DFT results

We ran r²SCAN on ClCsF$_3$Sb (space group I$\bar{4}$2m) and found that its shortest Sb–F bond length is 1.94 Å, its shortest Sb–Cl bond length is 2.91 Å and its shortest Cs–F bond length is 3.10 Å.

When Sc$_2$Se (space group Pnma) is calculated with r²SCAN, the shortest Sc–Se bond length is 2.70 Å.

When MgTe$_2$Y (space group Amm2) is calculated with r2SCAN+rVV10, the shortest Mg–Te bond length is 2.80 Å and the shortest Y–Te bond length is 3.12 Å.

We ran r²SCAN on Ca$_2$O$_4$Ti (space group Fddd) and found that its shortest Ti–O bond length is 1.82 Å and its shortest Ca–O bond length is 2.30 Å.

When Pd4CuSb (space group C2/m) is calculated with r²SCAN, the shortest Pd–Cu bond length is 2.71 Å, the shortest Pd–Pd bond length is 2.75 Å and the shortest Pd–Sb bond length is 2.75 Å.

When Cl$_6$InKNa$_2$ (space group R3) is calculated with r2SCAN+rVV10, the shortest In–Cl bond length is 2.53 Å, the shortest Na–Cl bond length is 2.70 Å and the shortest K–Cl bond length is 2.98 Å.

We ran r2SCAN+U on ordered K$_{1.5}$Na$_{0.5}$PuO$_3$ (space group C2/c) and found that its shortest Pu–O bond length is 2.26 Å, its shortest Na–O bond length is 2.52 Å and its shortest K–O bond length is 2.64 Å.

When TeY$_2$ (space group Pnma) is calculated with r2SCAN+rVV10, the shortest Y–Te bond length is 3.11 Å.

We ran r²SCAN on HfMo$_2$ (space group P6$_3$/mmc) and found that its shortest Mo–Mo bond length is 2.63 Å and its shortest Hf–Mo bond length is 3.09 Å.

We ran r²SCAN on Sr3In2Al2 (space group Immm) and found that its shortest Al–Al bond length is 2.57 Å, its shortest In–Al bond length is 2.77 Å and its shortest Sr–Al bond length is 3.44 Å.

When O$_2$Sn (space group I4/m) is calculated with r²SCAN, the shortest Sn–O bond length is 2.04 Å.

We ran r2SCAN+rVV10 on AgCsS$_3$Te (space group P2$_1$/c) and found that its shortest Te–S bond length is 2.37 Å, its shortest Ag–S bond length is 2.57 Å and its shortest Cs–S bond length is 3.51 Å.